{"formula": "B3 AlAs", "case": "ε_[001] = -1.6%, uniaxial", "xc": "PBE+D3", "lowest zone-center optical phonon frequency (negative if imaginary) [cm^-1]": 351.6}